Ta4N3 (space group #139), interstitial Si, vacancy-ordered B1 superstructure; r²SCAN; QTAIM atomic charge q(Si): -0.91 e; magnetic moment on the Si atom: 0 Bohr magnetons; relaxation volume ΔV_rel: 13.8 Å^3; closest Si-Ta contact: 2.34 angstrom; closest Si-N contact: 3.03 angstrom
a-Al2O3 (7.2 OH/nm²), Si atom (in Cl5Si2; bonded to 3 Cl and Si) of the adsorbed product of the step O-H* + Si2Cl6 → O-Si(SiCl3)Cl2* + HCl (SiCl3 = trichlorosilyl), areal coverage of 0.90 per square nanometer; r2SCAN on r2SCAN+rVV10 geometries (remark: one small patch, and a learned potential made the glass; the surface is metastable, as it has a lower form; the product may have lower forms); Bader charge on Si in the ground state: 1.97 e; Bader charge of Si with the core hole (hole charge included): 1.36 e; extra electrons in the adsorbate's Bader volumes with the core hole relative to the ground state (overestimate of charge transfer): 0.10